DFT results

cubic diamond (C), Ir on a lattice site, charge 0, spin 1/2, about C3v symmetry, nucleus: C with 4 C at 1.54 to 1.56 Å, 3.08 Å from the atom with the most spin, mean of 3 alike | HSE06 | ¹³C Fermi contact term a 8.26 MHz | ¹³C anisotropic hyperfine parameter b (A∥ = a + 2b) 0.62 MHz | Voronoi spin population of the atom 0.005 electrons | s-orbital spin population in the atom's PAW sphere 0.001 electrons | PAW-sphere p spin population of the atom 0.001 electrons
3C-SiC, Ag-for-Si substitution, 3C polytype, charge -2, spin 1/2, about C3v symmetry, nucleus: C with 4 Si at 1.87 to 1.91 Å, 2.9 Å from the atom with the most spin, mean of 3 alike | PBEsol on HSE06 geometries (remark: a mean over unlike nuclei or directions) | ¹³C Fermi contact term a 12.3 MHz | ¹³C anisotropic hyperfine parameter b (A∥ = a + 2b) 3.55 MHz | Voronoi spin population of the atom 0.033 electrons